Calculated properties

c-BN, H–C defect pair (Hᵢ–C_B), charge -2, atom: B with 3 N at 1.46 to 1.60 Å and 1 C at 1.59 Å, 1.6 Å from the defect by PBEsol ΔSCF on r²SCAN geometries (remark: such values missed their lab check, which had only other elements) -> EB(B 1s) − EB(B 1s, perfect crystal) -2.79 eV